r2SCAN on HSE06 geometries predicts that a Cl-for-C substitution next to a Ti-for-Si substitution in 4H-SiC [P6_3mc, #186] (4H polytype, charge +1, spin 1, on the quasi-cubic site of C and the quasi-cubic site of Si, about Cs symmetry, nucleus: Cl with 3 Si at 2.24 to 2.57 Å and 1 Ti at 2.41 Å, part of the defect, 2.41 Å from the atom with the most spin) (remark: the ground state is unsure) has an eQV_zz/h for ³⁵Cl of 15.2 MHz and an atomic spin population (Voronoi partitioning) of 0.056 electrons.

r2SCAN on HSE06 geometries gives a Cl-for-O substitution next to a F interstitial in monoclinic ZrO2 (charge +1, spin 1/2, on the O site with 3 Zr at a mean 2.09 Å, about C1 symmetry, nucleus: Cl with 1 O at 2.21 Å, 4 Zr at 2.47 to 2.92 Å and 1 F at 2.49 Å, part of the defect, 2.21 Å from the atom with the most spin) (remark: this charge is never the stable one) an eQV_zz/h for ³⁵Cl of -26.7 MHz and an atomic spin population (Voronoi partitioning) of 0.249 electrons.